{"formula": "Hf3TiIr4", "sg": "#44", "case": "-0.5% equibiaxial strain in (100)", "xc": "DFT-r2SCAN", "longest Hf–X distance (X = first-shell neighbor) [angstrom]": 3.507, "out-of-plane strain normal to (100) [%]": 0.333}